According to PET-MAD, harmonic, on a structure that the potential relaxed and DFT didn't, Y$_{2}$TaO$_{5}$ in P$\bar{1}$, #2 has a frequency of the softest zone-centre optic mode with a machine-learning interatomic potential (negative when imaginary) of 82 cm-1, a highest Γ-point phonon frequency without LO-TO splitting (machine-learning potential) of 823 cm-1, a lowest phonon frequency at cell-doubling wavevectors from a machine-learning potential (negative if imaginary) of 51 cm-1, a MLIP minimum phonon frequency ω$_{min}$ (negative if imaginary, otherwise 0) of 0 cm-1, an upper limit of the phonon spectrum predicted by an ML potential of 825 cm-1 and a ⟨ω$_{ph}$⟩ (ML potential) of 340 cm-1.

At the PET-MAD, harmonic, on a structure that the potential relaxed and DFT didn't level, Al$_{5}$N$_{4}$ in P3m1, #156 shows a frequency of the softest zone-centre optic mode with a machine-learning interatomic potential (negative when imaginary) of 16 cm-1, a highest Γ-point phonon frequency without LO-TO splitting (machine-learning potential) of 850 cm-1, a lowest phonon frequency at cell-doubling wavevectors from a machine-learning potential (negative if imaginary) of -60 cm-1, a MLIP minimum phonon frequency ω$_{min}$ (negative if imaginary, otherwise 0) of -60 cm-1 and an upper limit of the phonon spectrum predicted by an ML potential of 855 cm-1.

At the PET-OMat, harmonic, on a structure that the potential relaxed and DFT didn't level, ScWGe2 in Pbam shows a frequency of the softest zone-centre optic mode with a machine-learning interatomic potential (negative when imaginary) of 66 cm-1, a highest Γ-point phonon frequency without LO-TO splitting (machine-learning potential) of 265 cm-1, a lowest phonon frequency at cell-doubling wavevectors from a machine-learning potential (negative if imaginary) of 43 cm-1, a MLIP minimum phonon frequency ω$_{min}$ (negative if imaginary, otherwise 0) of 0 cm-1, an upper limit of the phonon spectrum predicted by an ML potential of 266 cm-1 and a ⟨ω$_{ph}$⟩ (ML potential) of 165 cm-1.

According to PET-MAD, harmonic, on a structure that the potential relaxed and DFT didn't, Be$_{3}$Sb$_{2}$P$_{4}$ in C2/m, #12 has a frequency of the softest zone-centre optic mode with a machine-learning interatomic potential (negative when imaginary) of 18 cm-1, a highest Γ-point phonon frequency without LO-TO splitting (machine-learning potential) of 639 cm-1, a lowest phonon frequency at cell-doubling wavevectors from a machine-learning potential (negative if imaginary) of 12 cm-1, a MLIP minimum phonon frequency ω$_{min}$ (negative if imaginary, otherwise 0) of 0 cm-1, an upper limit of the phonon spectrum predicted by an ML potential of 639 cm-1 and a ⟨ω$_{ph}$⟩ (ML potential) of 313 cm-1.

According to PET-MAD, harmonic, on a structure that the potential relaxed and DFT didn't, CoGe7 in P-3m1 has a frequency of the softest zone-centre optic mode with a machine-learning interatomic potential (negative when imaginary) of 6 cm-1, a highest Γ-point phonon frequency without LO-TO splitting (machine-learning potential) of 291 cm-1, a lowest phonon frequency at cell-doubling wavevectors from a machine-learning potential (negative if imaginary) of 3 cm-1, a MLIP minimum phonon frequency ω$_{min}$ (negative if imaginary, otherwise 0) of 0 cm-1, an upper limit of the phonon spectrum predicted by an ML potential of 291 cm-1 and a ⟨ω$_{ph}$⟩ (ML potential) of 176 cm-1.

At the PET-MAD, harmonic, on a structure that the potential relaxed and DFT didn't level, Rh$_{2}$GeS$_{5}$ in P2/m, #10 shows a frequency of the softest zone-centre optic mode with a machine-learning interatomic potential (negative when imaginary) of 59 cm-1, a highest Γ-point phonon frequency without LO-TO splitting (machine-learning potential) of 438 cm-1, a lowest phonon frequency at cell-doubling wavevectors from a machine-learning potential (negative if imaginary) of -9 cm-1 and an upper limit of the phonon spectrum predicted by an ML potential of 442 cm-1.

At the PET-OMat, harmonic, on a structure that the potential relaxed and DFT didn't level, TaCo$_{2}$As$_{3}$ in P$\bar{6}$m2, #187 shows a frequency of the softest zone-centre optic mode with a machine-learning interatomic potential (negative when imaginary) of 115 cm-1, a highest Γ-point phonon frequency without LO-TO splitting (machine-learning potential) of 239 cm-1, a lowest phonon frequency at cell-doubling wavevectors from a machine-learning potential (negative if imaginary) of 43 cm-1, a MLIP minimum phonon frequency ω$_{min}$ (negative if imaginary, otherwise 0) of 0 cm-1, an upper limit of the phonon spectrum predicted by an ML potential of 263 cm-1 and a ⟨ω$_{ph}$⟩ (ML potential) of 162 cm-1.

According to PET-OMat, harmonic, on a structure that the potential relaxed and DFT didn't, BaCr2Te4 in Pnma has a frequency of the softest zone-centre optic mode with a machine-learning interatomic potential (negative when imaginary) of 34 cm-1, a highest Γ-point phonon frequency without LO-TO splitting (machine-learning potential) of 210 cm-1, a lowest phonon frequency at cell-doubling wavevectors from a machine-learning potential (negative if imaginary) of 21 cm-1, a MLIP minimum phonon frequency ω$_{min}$ (negative if imaginary, otherwise 0) of 0 cm-1, an upper limit of the phonon spectrum predicted by an ML potential of 216 cm-1 and a ⟨ω$_{ph}$⟩ (ML potential) of 119 cm-1.

According to PET-MAD, harmonic, on a structure that the potential relaxed and DFT didn't, CoAlB in P-62m has a frequency of the softest zone-centre optic mode with a machine-learning interatomic potential (negative when imaginary) of 225 cm-1, a highest Γ-point phonon frequency without LO-TO splitting (machine-learning potential) of 592 cm-1, a lowest phonon frequency at cell-doubling wavevectors from a machine-learning potential (negative if imaginary) of 123 cm-1, a MLIP minimum phonon frequency ω$_{min}$ (negative if imaginary, otherwise 0) of 0 cm-1, an upper limit of the phonon spectrum predicted by an ML potential of 643 cm-1 and a ⟨ω$_{ph}$⟩ (ML potential) of 368 cm-1.

According to PET-MAD, harmonic, on a structure that the potential relaxed and DFT didn't, La3AgO5 in P21/m has a frequency of the softest zone-centre optic mode with a machine-learning interatomic potential (negative when imaginary) of 12 cm-1, a highest Γ-point phonon frequency without LO-TO splitting (machine-learning potential) of 546 cm-1, a lowest phonon frequency at cell-doubling wavevectors from a machine-learning potential (negative if imaginary) of 6 cm-1, a MLIP minimum phonon frequency ω$_{min}$ (negative if imaginary, otherwise 0) of 0 cm-1, an upper limit of the phonon spectrum predicted by an ML potential of 599 cm-1 and a ⟨ω$_{ph}$⟩ (ML potential) of 246 cm-1.

At the PET-MAD, harmonic, on a structure that the potential relaxed and DFT didn't level, GaNbWO$_{6}$ in P$\bar{1}$, #2 shows a frequency of the softest zone-centre optic mode with a machine-learning interatomic potential (negative when imaginary) of 58 cm-1, a highest Γ-point phonon frequency without LO-TO splitting (machine-learning potential) of 846 cm-1, a lowest phonon frequency at cell-doubling wavevectors from a machine-learning potential (negative if imaginary) of 43 cm-1, a MLIP minimum phonon frequency ω$_{min}$ (negative if imaginary, otherwise 0) of 0 cm-1, an upper limit of the phonon spectrum predicted by an ML potential of 847 cm-1 and a ⟨ω$_{ph}$⟩ (ML potential) of 377 cm-1.

At the PET-OMat, harmonic, on a structure that the potential relaxed and DFT didn't level, MnInAl$_{2}$ in P4/nmm, #129 shows a frequency of the softest zone-centre optic mode with a machine-learning interatomic potential (negative when imaginary) of 3 cm-1, a highest Γ-point phonon frequency without LO-TO splitting (machine-learning potential) of 377 cm-1, a lowest phonon frequency at cell-doubling wavevectors from a machine-learning potential (negative if imaginary) of 1 cm-1, a MLIP minimum phonon frequency ω$_{min}$ (negative if imaginary, otherwise 0) of 0 cm-1, an upper limit of the phonon spectrum predicted by an ML potential of 404 cm-1 and a ⟨ω$_{ph}$⟩ (ML potential) of 196 cm-1.

At the PET-MAD, harmonic, on a structure that the potential relaxed and DFT didn't level, CuZr$_{2}$N$_{3}$ in Immm, #71 shows a frequency of the softest zone-centre optic mode with a machine-learning interatomic potential (negative when imaginary) of 41 cm-1, a highest Γ-point phonon frequency without LO-TO splitting (machine-learning potential) of 673 cm-1, a lowest phonon frequency at cell-doubling wavevectors from a machine-learning potential (negative if imaginary) of -17 cm-1, a MLIP minimum phonon frequency ω$_{min}$ (negative if imaginary, otherwise 0) of -46 cm-1 and an upper limit of the phonon spectrum predicted by an ML potential of 778 cm-1.

At the PET-MAD, harmonic, on a structure that the potential relaxed and DFT didn't level, Ca$_{3}$Zn$_{2}$O$_{5}$ in Pbam, #55 shows a frequency of the softest zone-centre optic mode with a machine-learning interatomic potential (negative when imaginary) of 20 cm-1, a highest Γ-point phonon frequency without LO-TO splitting (machine-learning potential) of 692 cm-1, a lowest phonon frequency at cell-doubling wavevectors from a machine-learning potential (negative if imaginary) of 17 cm-1, a MLIP minimum phonon frequency ω$_{min}$ (negative if imaginary, otherwise 0) of 0 cm-1, an upper limit of the phonon spectrum predicted by an ML potential of 692 cm-1 and a ⟨ω$_{ph}$⟩ (ML potential) of 294 cm-1.

At the PET-MAD, harmonic, on a structure that the potential relaxed and DFT didn't level, InTa$_{3}$N$_{6}$ in Ia$\bar{3}$, #206 shows a frequency of the softest zone-centre optic mode with a machine-learning interatomic potential (negative when imaginary) of 95 cm-1, a highest Γ-point phonon frequency without LO-TO splitting (machine-learning potential) of 832 cm-1, a lowest phonon frequency at cell-doubling wavevectors from a machine-learning potential (negative if imaginary) of 64 cm-1, a MLIP minimum phonon frequency ω$_{min}$ (negative if imaginary, otherwise 0) of 0 cm-1, an upper limit of the phonon spectrum predicted by an ML potential of 847 cm-1 and a ⟨ω$_{ph}$⟩ (ML potential) of 375 cm-1.

According to PET-MAD, harmonic, on a structure that the potential relaxed and DFT didn't, NiAl$_{3}$SiN$_{5}$ in P$\bar{4}$2m, #111 has a frequency of the softest zone-centre optic mode with a machine-learning interatomic potential (negative when imaginary) of 38 cm-1, a highest Γ-point phonon frequency without LO-TO splitting (machine-learning potential) of 912 cm-1, a lowest phonon frequency at cell-doubling wavevectors from a machine-learning potential (negative if imaginary) of 18 cm-1, a MLIP minimum phonon frequency ω$_{min}$ (negative if imaginary, otherwise 0) of 0 cm-1, an upper limit of the phonon spectrum predicted by an ML potential of 912 cm-1 and a ⟨ω$_{ph}$⟩ (ML potential) of 527 cm-1.

At the PET-MAD, harmonic, on a structure that the potential relaxed and DFT didn't level, GeTaWS$_{7}$ in P2/m, #10 shows a frequency of the softest zone-centre optic mode with a machine-learning interatomic potential (negative when imaginary) of 2 cm-1, a highest Γ-point phonon frequency without LO-TO splitting (machine-learning potential) of 459 cm-1, a lowest phonon frequency at cell-doubling wavevectors from a machine-learning potential (negative if imaginary) of 1 cm-1, a MLIP minimum phonon frequency ω$_{min}$ (negative if imaginary, otherwise 0) of 0 cm-1, an upper limit of the phonon spectrum predicted by an ML potential of 461 cm-1 and a ⟨ω$_{ph}$⟩ (ML potential) of 245 cm-1.

At the PET-OMat, harmonic, on a structure that the potential relaxed and DFT didn't level, MnGeSi$_{2}$N$_{5}$ in P$\bar{1}$, #2 shows a frequency of the softest zone-centre optic mode with a machine-learning interatomic potential (negative when imaginary) of 102 cm-1, a highest Γ-point phonon frequency without LO-TO splitting (machine-learning potential) of 970 cm-1, a lowest phonon frequency at cell-doubling wavevectors from a machine-learning potential (negative if imaginary) of 58 cm-1, a MLIP minimum phonon frequency ω$_{min}$ (negative if imaginary, otherwise 0) of 0 cm-1, an upper limit of the phonon spectrum predicted by an ML potential of 980 cm-1 and a ⟨ω$_{ph}$⟩ (ML potential) of 506 cm-1.

According to PET-MAD, harmonic, on a structure that the potential relaxed and DFT didn't, Li$_{6}$TiSi in P4/nmm, #129 has a frequency of the softest zone-centre optic mode with a machine-learning interatomic potential (negative when imaginary) of 43 cm-1, a highest Γ-point phonon frequency without LO-TO splitting (machine-learning potential) of 458 cm-1, a lowest phonon frequency at cell-doubling wavevectors from a machine-learning potential (negative if imaginary) of 15 cm-1, a MLIP minimum phonon frequency ω$_{min}$ (negative if imaginary, otherwise 0) of 0 cm-1, an upper limit of the phonon spectrum predicted by an ML potential of 490 cm-1 and a ⟨ω$_{ph}$⟩ (ML potential) of 248 cm-1.

At the PET-MAD, harmonic, on a structure that the potential relaxed and DFT didn't level, Sc$_{2}$SbTe$_{5}$ in C2/m, #12 shows a frequency of the softest zone-centre optic mode with a machine-learning interatomic potential (negative when imaginary) of 28 cm-1, a highest Γ-point phonon frequency without LO-TO splitting (machine-learning potential) of 234 cm-1, a lowest phonon frequency at cell-doubling wavevectors from a machine-learning potential (negative if imaginary) of 14 cm-1, a MLIP minimum phonon frequency ω$_{min}$ (negative if imaginary, otherwise 0) of 0 cm-1, an upper limit of the phonon spectrum predicted by an ML potential of 237 cm-1 and a ⟨ω$_{ph}$⟩ (ML potential) of 112 cm-1.

According to PET-MAD, harmonic, on a structure that the potential relaxed and DFT didn't, Ir$_{2}$VO$_{7}$ in P2$_{1}$/c, #14 has a frequency of the softest zone-centre optic mode with a machine-learning interatomic potential (negative when imaginary) of 44 cm-1, a highest Γ-point phonon frequency without LO-TO splitting (machine-learning potential) of 866 cm-1, a lowest phonon frequency at cell-doubling wavevectors from a machine-learning potential (negative if imaginary) of 24 cm-1, a MLIP minimum phonon frequency ω$_{min}$ (negative if imaginary, otherwise 0) of 0 cm-1, an upper limit of the phonon spectrum predicted by an ML potential of 886 cm-1 and a ⟨ω$_{ph}$⟩ (ML potential) of 407 cm-1.

At the PET-OMat, harmonic, on a structure that the potential relaxed and DFT didn't level, Mg$_{3}$NiSb in Pbam, #55 shows a frequency of the softest zone-centre optic mode with a machine-learning interatomic potential (negative when imaginary) of 39 cm-1, a highest Γ-point phonon frequency without LO-TO splitting (machine-learning potential) of 295 cm-1, a lowest phonon frequency at cell-doubling wavevectors from a machine-learning potential (negative if imaginary) of 34 cm-1, a MLIP minimum phonon frequency ω$_{min}$ (negative if imaginary, otherwise 0) of 0 cm-1, an upper limit of the phonon spectrum predicted by an ML potential of 295 cm-1 and a ⟨ω$_{ph}$⟩ (ML potential) of 166 cm-1.

According to PET-MAD, harmonic, on a structure that the potential relaxed and DFT didn't, InW$_{2}$N$_{5}$ in Pbam, #55 has a frequency of the softest zone-centre optic mode with a machine-learning interatomic potential (negative when imaginary) of 49 cm-1, a highest Γ-point phonon frequency without LO-TO splitting (machine-learning potential) of 1085 cm-1, a lowest phonon frequency at cell-doubling wavevectors from a machine-learning potential (negative if imaginary) of 37 cm-1, a MLIP minimum phonon frequency ω$_{min}$ (negative if imaginary, otherwise 0) of 0 cm-1, an upper limit of the phonon spectrum predicted by an ML potential of 1097 cm-1 and a ⟨ω$_{ph}$⟩ (ML potential) of 384 cm-1.

According to a learned potential, harmonic, on a structure that the potential relaxed and DFT didn't, Cs$_{8}$CrO$_{5}$(N$_{3}$)$_{3}$F in P1, #1 has a frequency of the softest zone-centre optic mode with a machine-learning interatomic potential (negative when imaginary) of 21 cm-1, a highest Γ-point phonon frequency without LO-TO splitting (machine-learning potential) of 2080 cm-1, a lowest phonon frequency at cell-doubling wavevectors from a machine-learning potential (negative if imaginary) of 9 cm-1, a MLIP minimum phonon frequency ω$_{min}$ (negative if imaginary, otherwise 0) of 0 cm-1, an upper limit of the phonon spectrum predicted by an ML potential of 2099 cm-1 and a ⟨ω$_{ph}$⟩ (ML potential) of 338 cm-1.

According to PET-MAD, harmonic, on a structure that the potential relaxed and DFT didn't, MgAlPO in Pnma, #62 has a frequency of the softest zone-centre optic mode with a machine-learning interatomic potential (negative when imaginary) of 86 cm-1, a highest Γ-point phonon frequency without LO-TO splitting (machine-learning potential) of 813 cm-1, a lowest phonon frequency at cell-doubling wavevectors from a machine-learning potential (negative if imaginary) of 50 cm-1, a MLIP minimum phonon frequency ω$_{min}$ (negative if imaginary, otherwise 0) of 0 cm-1, an upper limit of the phonon spectrum predicted by an ML potential of 813 cm-1 and a ⟨ω$_{ph}$⟩ (ML potential) of 330 cm-1.

At the PET-MAD, harmonic, on a structure that the potential relaxed and DFT didn't level, Ca2Cu2Te3 in C2/m shows a frequency of the softest zone-centre optic mode with a machine-learning interatomic potential (negative when imaginary) of 5 cm-1, a lowest phonon frequency at cell-doubling wavevectors from a machine-learning potential (negative if imaginary) of -27 cm-1, a MLIP minimum phonon frequency ω$_{min}$ (negative if imaginary, otherwise 0) of -27 cm-1 and an upper limit of the phonon spectrum predicted by an ML potential of 244 cm-1.

According to PET-OMat, harmonic, on a structure that the potential relaxed and DFT didn't, Y$_{3}$MgSn$_{2}$ in Immm, #71 has a frequency of the softest zone-centre optic mode with a machine-learning interatomic potential (negative when imaginary) of 69 cm-1, a highest Γ-point phonon frequency without LO-TO splitting (machine-learning potential) of 255 cm-1, a lowest phonon frequency at cell-doubling wavevectors from a machine-learning potential (negative if imaginary) of 39 cm-1, a MLIP minimum phonon frequency ω$_{min}$ (negative if imaginary, otherwise 0) of 0 cm-1, an upper limit of the phonon spectrum predicted by an ML potential of 260 cm-1 and a ⟨ω$_{ph}$⟩ (ML potential) of 127 cm-1.

According to PET-MAD, harmonic, on a structure that the potential relaxed and DFT didn't, PtWCl$_{6}$ in C2/m, #12 has a frequency of the softest zone-centre optic mode with a machine-learning interatomic potential (negative when imaginary) of 55 cm-1, a highest Γ-point phonon frequency without LO-TO splitting (machine-learning potential) of 379 cm-1, a lowest phonon frequency at cell-doubling wavevectors from a machine-learning potential (negative if imaginary) of 13 cm-1, a MLIP minimum phonon frequency ω$_{min}$ (negative if imaginary, otherwise 0) of 0 cm-1, an upper limit of the phonon spectrum predicted by an ML potential of 381 cm-1 and a ⟨ω$_{ph}$⟩ (ML potential) of 194 cm-1.

According to PET-MAD, harmonic, on a structure that the potential relaxed and DFT didn't, Ta$_{3}$Bi$_{5}$ in Pmma, #51 has a frequency of the softest zone-centre optic mode with a machine-learning interatomic potential (negative when imaginary) of 2 cm-1, a highest Γ-point phonon frequency without LO-TO splitting (machine-learning potential) of 163 cm-1, a lowest phonon frequency at cell-doubling wavevectors from a machine-learning potential (negative if imaginary) of 1 cm-1, a MLIP minimum phonon frequency ω$_{min}$ (negative if imaginary, otherwise 0) of 0 cm-1, an upper limit of the phonon spectrum predicted by an ML potential of 163 cm-1 and a ⟨ω$_{ph}$⟩ (ML potential) of 85 cm-1.

At the PET-MAD, harmonic, on a structure that the potential relaxed and DFT didn't level, Ag$_{2}$TeO$_{2}$ in R$\bar{3}$m, #166 shows a frequency of the softest zone-centre optic mode with a machine-learning interatomic potential (negative when imaginary) of 32 cm-1, a highest Γ-point phonon frequency without LO-TO splitting (machine-learning potential) of 699 cm-1, a lowest phonon frequency at cell-doubling wavevectors from a machine-learning potential (negative if imaginary) of -19 cm-1, a MLIP minimum phonon frequency ω$_{min}$ (negative if imaginary, otherwise 0) of -19 cm-1 and an upper limit of the phonon spectrum predicted by an ML potential of 703 cm-1.

According to PET-OMat, harmonic, on a structure that the potential relaxed and DFT didn't, Sc$_{4}$B$_{3}$Bi in P$\bar{6}$m2, #187 has a frequency of the softest zone-centre optic mode with a machine-learning interatomic potential (negative when imaginary) of 26 cm-1, a highest Γ-point phonon frequency without LO-TO splitting (machine-learning potential) of 725 cm-1, a lowest phonon frequency at cell-doubling wavevectors from a machine-learning potential (negative if imaginary) of 13 cm-1, a MLIP minimum phonon frequency ω$_{min}$ (negative if imaginary, otherwise 0) of 0 cm-1, an upper limit of the phonon spectrum predicted by an ML potential of 725 cm-1 and a ⟨ω$_{ph}$⟩ (ML potential) of 314 cm-1.

At the PET-MAD, harmonic, on a structure that the potential relaxed and DFT didn't level, SrAu4S3 in C2/m shows a frequency of the softest zone-centre optic mode with a machine-learning interatomic potential (negative when imaginary) of 7 cm-1, a highest Γ-point phonon frequency without LO-TO splitting (machine-learning potential) of 379 cm-1, a lowest phonon frequency at cell-doubling wavevectors from a machine-learning potential (negative if imaginary) of -7 cm-1 and an upper limit of the phonon spectrum predicted by an ML potential of 381 cm-1.